Simulation summary

compound & symmetry & functional & result \\
\hline
K4LaNp3O12 & Im-3m, cubic & hybrid DFT (HSE06) & calculated band gap 2.73 eV \\
V3OF11 & P21, monoclinic & r2SCAN+U+rVV10 & mean V Bader volume 6.5 Å³; mean O Bader volume 13.3 Å³; mean F Bader volume 13.6 Å³ \\
Zn2In3Ga4 & P-1, triclinic & DFT (r2SCAN) & Zn 3d partial density of states at the Fermi level per eV per Zn atom 0.010; In 5s partial density of states at the Fermi level per eV per In atom 0.11; In 5p partial density of states at the Fermi level per eV per In atom 0.26; Ga 4s partial density of states at the Fermi level per eV per Ga atom 0.067; Ga 4p partial density of states at the Fermi level per eV per Ga atom 0.33 \\
Ag2MgZr2F14 & C2/m, monoclinic & DFT (r2SCAN) & 46 component of the elastic stiffness tensor in Voigt notation 7.6 GPa \\
V6SiC4 & Cmcm, orthorhombic & DFT (r2SCAN) & free-carrier plasma frequency 2.84 eV; √⟨v_F²⟩ 2.55 ×10⁵ m/s; figure of merit ρ0λ 18.1 ×10⁻¹⁶ Ω m²; minimum plasma energy ħω_p 2.22 eV; ωp,max 3.28 eV; ρλ product along the best axis 13.6 ×10⁻¹⁶ Ω m² \\
YAgGa2 & Cmcm, orthorhombic & DFT (r2SCAN) & ⟨q_Bader⟩(Y) 1.63 e; ⟨q_Bader⟩(Ag) -0.77 e; ⟨q_Bader⟩(Ga) -0.43 e \\
KBaPuO4 & I4mm, tetragonal & r2SCAN+U & magnetization M 0.00 μB/atom \\
Li3CuSe2 & Ibam, orthorhombic & DFT (r2SCAN) & minimum Cu–Se interatomic distance 2.27 Å; minimum Li–Se interatomic distance 2.56 Å \\
MnPd2Cu & Fm-3m, cubic & DFT (r2SCAN) & modulus of rigidity (G) 52.0 GPa; E-modulus 140 GPa; Poisson ratio (ν) 0.35; crystallographic density Dx 9.79 g cm⁻³; bulk modulus −V(∂P/∂V) 155 GPa; universal anisotropy index (5G_V/GR + KV/KR − 6) 3.7 \\
Zr5GaSb2 & I4/mcm, tetragonal & DFT (r2SCAN) & unsigned quadrupole coupling constant (QCC) of Sb 162 MHz; highest nuclear quadrupole resonance frequency of antimony 43.6 MHz \\
C11H17CoNO7S2 & C2/c, monoclinic & r2SCAN+rVV10 & magnetization 0.091 T \\
Ca2Rh4GeSb3 & P-4m2, tetragonal & DFT (r2SCAN) & imaginary part of the interband dielectric function at 0.5 eV 64; imaginary part of the interband dielectric function at 0.75 eV 51; imaginary part of the interband dielectric function at 1 eV 40; imaginary part of the interband dielectric function at 1.25 eV 27; imaginary part of the interband dielectric function at 1.5 eV 18; imaginary part of the interband dielectric function at 2 eV 10 \\